Simulation summary

Mg₃Zr₂In₃ [Pmmm] by r2SCAN -> average Bader volume of Mg 7.9 Å³, average Bader volume of Zr 25.1 Å³, average Bader volume of In 32.5 Å³